Calculated properties

gaseous [La(OtBu)3]2 by PBE0-D3(BJ) => shortest La-O distance (centre to ligand) 2.159 Å, longest La-O distance (centre to ligand) 2.420 Å, intrinsic atomic orbital charge on the central La 1.22 e, Bader charge on the central La 2.19 e, distance between the two central atoms 3.813 Å
La2O3 (P-3m1), A-type structure, in shear on (0001) along [-12-10], other stresses relaxed by DFT-r2SCAN (remark: the structure may change to another form before the highest stress; the indices depend on the axes' setting, which may be turned 180° about c from the usual one) => shortest La-O distance (among the unstrained crystal's neighbours, at the highest stress) 2.35 Å, longest La-O distance (among the unstrained crystal's neighbours, at the highest stress) 4.28 Å